Calculated properties

rutile germanium dioxide, Hg incorporated on the Ge sublattice (Hg_{Ge}), charge -1, spin 1/2, about D2h symmetry, nucleus: Ge with 6 O at 1.78 to 1.93 Å, 3.5 Å from the atom with the most spin, mean of 4 alike by r²SCAN on HSE06 geometries -> quadrupole coupling eQVzz/h of ⁷³Ge 42.3 MHz, net spin on the atom (in its Voronoi cell) -0.001 electrons